Calculated properties

perovskite RbUO3, substitutional Cs on the Rb site, substitution level 1/7 by hybrid DFT (HSE06) (remark: doubtful) -> calculated largest spacing between adjacent energy levels near the Fermi level 3.398 eV
In3BiTe4 in I4/mmm, #139 by PET-MAD-S 1.6 (machine-learned potential) -> C44 9.35 GPa, Poisson's ratio (Voigt–Reuss–Hill average) 0.325, polycrystalline longitudinal elastic wave velocity vl 2.898 km s⁻¹, polycrystalline transverse sound velocity 1.476 km s⁻¹, θD from elastic constants 155.6 K
Ge3SiC in Cm, #8, substitutional N on the C site (next to 3 Ge and 1 Si), substitution level 1/6 by DFT (LDA) (remark: doubtful: it includes the strain energy of another functional's geometry) -> substitutional energy -1.05 eV
Cd3Zn4S3Te4 in R3m, Bi substituting for Te (next to 1 Cd and 3 Zn), 1 in 12 by DFT-PBEsol (remark: doubtful: it relaxed to a cell whose proportions differ from the given one's by over 8%) -> net μ_spin per cell 0.241 μ_B, maximum site-projected spin moment 0.043 μ_B
Fe3Ga2(10-11) surface in R-3m, #166, t_film = 13.5 Å by hybrid DFT (HSE06) -> total magnetic moment per atom 1.59 μB per atom
HfPd14Al in P4/mmm by HSE12s -> density of states N(E) averaged over approximately EF ± 0.4 eV 0.591 states/eV per atom
SrPd2As2P2 in Immm by r2SCAN+SOC -> volume per atom 21.2 Å³/atom
β-Nb2C in P-31m, #162, substitutional Sr on the Nb site, substitution level 1/18 by optB88-vdW (remark: doubtful: it includes the strain energy of another functional's geometry) -> substitutional energy 4.25 eV